Simulation summary

r2SCAN run on CsRbNbCl4Br2 [I-4m2] finished: D_calc = 3.614 g/cc, avg. NN distance r_NN = 2.734 angstrom, lattice constant a = 7.370 angstrom, unit-cell parameter c = 10.37 angstrom, mean Rb–neighbor distance (12 nearest neighbors) = 3.682 angstrom, mean Cs–neighbor distance (12 nearest neighbors) = 3.682 angstrom
HSE06 run on Sc3GaN4 [P-43m] finished: D_calc = 3.950 g/cc, avg. NN distance r_NN = 2.039 angstrom, mean Sc–neighbor distance (4 nearest neighbors) = 2.095 angstrom, mean Ga–neighbor distance (4 nearest neighbors) = 2.006 angstrom
r2SCAN run on FeCoPt6Ni6 [Cm] finished: D_calc = 14.82 g/cc, avg. NN distance r_NN = 2.516 angstrom, lattice constant a = 29.72 angstrom, cell parameter along the b axis = 2.680 angstrom, unit-cell parameter c = 4.611 angstrom, angle β between the conventional lattice vectors a and c = 92.56 degrees
r2SCAN run on LaNi4Ga6 [P-6m2] finished: D_calc = 7.971 g/cc, avg. NN distance r_NN = 2.512 angstrom, lattice constant a = 6.912 angstrom, unit-cell parameter c = 3.988 angstrom, mean Ni–neighbor distance (8 nearest neighbors) = 2.500 angstrom